According to HSEsol, wurtzite BeTe has a theoretical minimum direct band gap of 3.56 eV, a theoretical energy gap including spin-orbit interaction of 2.46 eV, a calculated density of 5.18 g/cc and an energy relative to the most stable decomposition products of 5 meV/atom. Experiment gives BeTe (F-43m) a smallest direct gap of 4.1 eV (298 K). Experiment gives BeTe (zinc blende, F-43m) a band gap of 2.8 eV (300 K, indirect, optical reflection). Experiment gives BeTe (zincblende, F-43m) a density of 5.09 g/cm³ (calculated density).
At the HSE06 level, Mg2HgS3 (Fdd2, No. 43) shows a theoretical minimum direct band gap of 2.75 eV.
At the HSE06 level, CsRbAgIn3Te6 (C2/c, No. 15) shows a theoretical minimum direct band gap of 1.86 eV.
According to HSE06, defect pyrochlore TlTaO3 has a theoretical minimum direct band gap of 1.99 eV and a theoretical energy gap including spin-orbit interaction of 0.94 eV.
At the HSE06 level, Gd3GaO6 (Cmc21, No. 36) shows a theoretical minimum direct band gap of 5.43 eV.
According to HSE06, BiRh3O6 (C2/m, No. 12) has a theoretical minimum direct band gap of 2.51 eV.
According to r2SCAN+U, Ni2P2O7 (Fdd2, No. 43) has a theoretical minimum direct band gap of 3.90 eV.
According to HSE06, RbTlCdSe3 (C2/c, No. 15) has a theoretical minimum direct band gap of 1.60 eV.
According to HSE06, (H3O)NO3 (R3c) has a theoretical minimum direct band gap of 5.85 eV.
According to HSE06, Ru2Te3Se (P21, No. 4) has a theoretical minimum direct band gap of 1.21 eV, a calculated density of 8.86 g/cc and an energy relative to the most stable decomposition products of 32 meV/atom.
At the HSE06 level, CrZr6I12 (R-3) shows a theoretical minimum direct band gap of 1.66 eV.
At the HSE06+D3 level, InGaSe2 (P-6m2, No. 187) shows a theoretical minimum direct band gap of 1.30 eV, a calculated density of 5.51 g/cc and an energy relative to the most stable decomposition products of 24 meV/atom.
At the HSEsol level, cubic InAs (F-43m, No. 216) shows a theoretical minimum direct band gap of 0.41 eV, a theoretical energy gap including spin-orbit interaction of 0.28 eV, a calculated density of 5.70 g/cc and an energy relative to the most stable decomposition products of -267 meV/atom. Measurements on InAs (F-43m) find a band gap of 0.35 eV (298 K), a band gap of 0.35 eV (bulk) and a density of 5.67 g/cm³.
According to HSE06, SrTa2N4 (P21, No. 4) has a theoretical minimum direct band gap of 3.87 eV, a calculated density of 6.83 g/cc and an energy relative to the most stable decomposition products of -12 meV/atom.
At the HSE06 level, Cs2Ge2Te5 (P213, No. 198) shows a theoretical minimum direct band gap of 1.48 eV.
According to HSE06, ScAlF6 (R-3, No. 148) has a theoretical minimum direct band gap of 9.41 eV.
According to HSE06, MgBe4Se5 (I-4, No. 82) has a theoretical minimum direct band gap of 4.08 eV.
At the HSE06 level, CaMnNI (Pmmn, No. 59) shows a theoretical minimum direct band gap of 2.23 eV.
At the r²SCAN level, RbPbNb3MoO12 (R3m, No. 160) shows a theoretical minimum direct band gap of 2.55 eV.
According to r2SCAN+U, Cr9O14 (R32) has a theoretical minimum direct band gap of 1.49 eV.
At the HSEsol level, ScZr2Pt2AgSn3 (Imm2, No. 44) shows a theoretical minimum direct band gap of 1.06 eV and a calculated density of 9.39 g/cc.
According to HSE06, CuCl2 (Pnma, No. 62) has a theoretical minimum direct band gap of 3.02 eV.
According to HSE06, Cs2AgNbTe4 (Fddd, No. 70) has a theoretical minimum direct band gap of 2.08 eV and a theoretical energy gap including spin-orbit interaction of 1.81 eV.
According to HSE06, KMnHTe (Cmcm, No. 63) has a theoretical minimum direct band gap of 2.58 eV.